DFT results

Crystal & Symmetry & System & Theory & Remark & Result \\
\hline
triclinic Nb$_{2}$SiO$_{5}$ & No. 2 & - & r²SCAN & - & volume per atom 12.4 A^3/atom \\
beta-SnSe & - & - & r²SCAN+rVV10 & - & magnetic moment per atom 0.00 μ_B/atom \\
monoclinic Ti$_{2}$CrFe$_{2}$Ga & No. 12 & - & r²SCAN & the magnetic order is undecided & maximum atomic magnetic moment μ$_{max}$ 2.11 μB; μ_0M_s 0.18 T; absolute value of the spin polarization at E$_{F}$ 23 % \\
tetragonal Th$_{4}$AuBi$_{2}$As & No. 123 & (111) surface & r²SCAN+rVV10 & - & E$_{surf}$ 1.02 J/m2 \\
InNbTe3 & P-1 & - & r²SCAN+rVV10 & the magnetic order is undecided & magnetic moment per atom 0.08 μ_B/atom \\
cubic Co$_{7}$Pd & No. 225 & - & r²SCAN & - & calculated E$_{g}$ 0.00 eV \\
MgCoGe & P4/nmm & - & r²SCAN & - & crystal density 5.69 g/cm3; energy above the lowest-energy combination of other phases -1 meV/atom; E$_{coh}$ per atom 3.65 eV atom⁻¹; total DOS at the Fermi energy 0.41 per eV per atom \\
rhombohedral SrNi$_{4}$O$_{8}$ & No. 166 & - & r²SCAN+U & - & bulk elastic modulus 102 GPa \\
DyFe3Co2 & P6/mmm, no. 191 & - & r²SCAN & 4f moments left out & magnetic moment per atom 1.80 μ_B/atom \\
Ti3W6Co & P4/mmm & double counting: fixed, bands: pbesol, kelvin: 600 & PBEsol+DMFT at 600 K with a fixed double counting, paramagnetic & - & E$_{g}$ (DMFT, paramagnetic) 0.0 eV; mass renormalisation factor within DMFT 1.14; Sommerfeld parameter γ per f.u. in dynamical mean-field theory (DMFT) 16.0 mJ/(mol K²); largest long-lived local moment of the paramagnet along a single axis from dynamical mean-field theory 0.26 μB; largest unscreened (instantaneous) local moment along one axis within DMFT 1.60 μB \\
hexagonal MnPdGa & No. 194 & - & r²SCAN & - & maximum atomic magnetic moment μ$_{max}$ 4.02 μB; μ_0M_s 1.05 T; absolute value of the spin polarization at E$_{F}$ 1 %; FM stabilisation energy against the most favourable competing order 20 meV per magnetic atom \\
NiAl3SiN5 & P42mc & - & r²SCAN & - & formation energy from the elements -1.16 eV atom⁻¹ \\